Simulation summary

Formula  Case  Method  Remark  Result
bare Ru(0001) surface  reaction HfCp(OMe)3 → C8H13HfO3* + H* (by C-H scission; HfCp(OMe)3 = (cyclopentadienyl)trimethoxohafnium) at a full inhibitor layer of acetylacetone (enol) (bound by Hacac → C5H7O2* + ½ H2; 2.5 per nm²), lateral cell area: 1.57 nm²  r2SCAN+rVV10  the inhibitors move aside, over an unknown barrier  reacting C-H distance at the transition state 1.50 Å; reacting H-Ru distance at the transition state 1.66 Å; reacting C-Ru distance at the transition state 2.13 Å
bare W(110) surface  reaction Hf(OtBu)4 → C16H35HfO4* + H* (by C-H scission; Hf(OtBu)4 = tetrakis(tert-butoxo)hafnium) at a full inhibitor layer of 3-hexyne (bound by hexyne → C6H9* + ½ H2; 3.4 per nm²), less one molecule per cell,, lateral cell area: 1.48 nm²  r2SCAN+rVV10  an unconfirmed saddle  reacting C-H distance at the transition state 1.39 Å; reacting H-W distance at the transition state 1.81 Å; reacting C-W distance at the transition state 2.43 Å